We ran TASK on near-interface Al_Zn in an a-Al2O3/a-InGaZn4O7 stack (at a depth of 2.4 Å in amorphous InGaZn4O7 from interface 2, 4-fold coordinated by O) (remark: one site in one model; shallow levels aren't counted) and found that its stable charge across the gap of amorphous InGaZn4O7 is 1 e.